DFT results

PBE gives Ta3Nb3HgSn (space group R3) a density of states within about 0.4 eV of the Fermi level of 1.176 states/eV per atom and an energy of mixing from Nb6HgSn and Ta6HgSn in the Pm-3 structure of -3.277 meV/atom.
PBE gives a two-dimensional structure of GeBiSbTe4 (space group R3m) (2L) (remark: doubtful: the gap is so narrow that the bands may be crossed or inverted) a calculated smallest direct gap of 0.058 eV. Measurements on bulk GeBiSbTe4 (trigonal, R-3m) find a band gap of 0.2 eV.
WC gives MgSn3Se4 (space group Pm-3m) a transverse speed of sound in a polycrystal of 2.320 km/s and an elastic Debye temperature of 260.3 K.
PBEsol gives a (110)-oriented surface of ordered Sc0.25In0.25Al0.5N (space group Imma) (4.3 Å thick film) an electron affinity of 3.14 eV.
ADP (force field) predicts that a (111)-oriented surface of Nb (9.4 Å thick film) has a surface energy of 2.08 J/m². In experiments on Nb (Im-3m), the mean surface energy is 2.1 J/m² (high temperature, near melting point).
optB86b-vdW gives a two-dimensional structure of YBi2SbS6 (space group Cm) (1L nanosheet) (remark: doubtful) an ionization potential of 6.07 eV.
PBE gives a (101)-oriented surface of MoNi (space group P4/mmm) (12.8 Å thick film) a density of states within about 0.2 eV of the Fermi level of 1.004 states/eV per atom.
PBEsol predicts that germanium at the phosphorus position (8-fold site) in K8LiAlP4 (space group C2/m) (25% Ge-doped) has a net spin moment of the cell of 1.027 μB and a largest spin moment on one atom of 0.259 μB.
r2SCAN predicts that the neutral thallium self-interstitial in PtTl2 (space group I4/mcm) (24-atom supercell) has a largest shift of a host atom of 2.875 Å.
SCAN predicts that indium at the silicon position (site 1 of 3) in 6H-SiC (space group P63mc) (site fraction 1/24) (remark: doubtful: it includes the strain energy of another functional's geometry) has a substitution energy of 4.42 eV.
PBEsol predicts that fluorine at the oxygen position (4-fold site) in ordered Sn0.5Si0.5O2 (space group Cmmm) (site fraction 1/16) has a calculated widest gap near the Fermi level of 1.196 eV and a calculated gap between filled and empty levels of 0.000 eV.
PBE predicts that a (11-20)-oriented surface of ordered In0.5Al0.5N (space group R3m) (8.3 Å thick film) has a mean distance to the nearest neighbour of 1.930 Å, a distance between the film's outermost nuclei of 7.095 Å and a shortest distance between two atoms of 1.820 Å.
r2SCAN+rVV10 predicts that a (11-20)-oriented surface of Ca2SbCl (space group P3m1) (11.4 Å thick film) has an ionization potential of 4.13 eV.
PBE+D3(BJ) predicts that a two-dimensional structure of BiSbTe3 (space group R3m) (3L) (remark: doubtful) has an ionization potential of 4.80 eV.
PBE predicts that the (101) surface of Ni2B (space group I4/mcm) (8.0 Å film) (remark: doubtful: it includes the strain energy of another functional's geometry) has a surface energy of 2.20 J/m².
PBEsol predicts that the (110) surface of CsCl-type RbBr (space group Pm-3m) (14.4 Å film) has a mean distance to the nearest neighbour of 3.495 Å, a distance between the film's outermost nuclei of 11.50 Å and a shortest distance between two atoms of 3.466 Å.